We ran rev-vdW-DF2 on the band of the antisymmetric deformation of SiH3 bonded to Ge (4 modes per cell) at the reacting site after the step Si2H6(g) → SiH3* + SiH3* (at the two atoms of one dimer (bare Ge and bare Ge)) on otherwise hydrogen-saturated 2×1 silicon (001) surface (2.4 nm² supercell) (remark: the product may have lower forms) and found that its intensity-weighted centroid of the harmonic frequencies is 905 cm^-1. We ran GGA-PBEsol on the band of the O-H stretch of weakly hydrogen-bonded OH bonded to Si (2 modes per cell) at the reacting site before the step O-H* + Mo(NtBu)2(NMe2)2 → O-Mo(NtBu)2(NMe2)* + HNMe2 on α-cristobalite SiO2(101) with 4.9 single silanols per nm² (1.6 nm² cell) (remark: such values missed their lab check in r2SCAN+rVV10) and found that its intensity-weighted centroid of the harmonic frequencies is 3492 cm^-1.